First-principles data

With HSE06+D3(BJ), we obtain for Hf3PtSe8 (C2/m) a calculated widest band gap in the vicinity of the Fermi level of 0.929 eV and a calculated gap between the highest occupied and lowest unoccupied levels of 0.929 eV.
With DFT-HSE06, we obtain for a neutral O vacancy (next to 1 Nb and 2 Zr) in ZrNbNO3 (P21) (24-atom cell) a calculated widest band gap in the vicinity of the Fermi level of 2.406 eV and a calculated gap between the highest occupied and lowest unoccupied levels of 1.000 eV.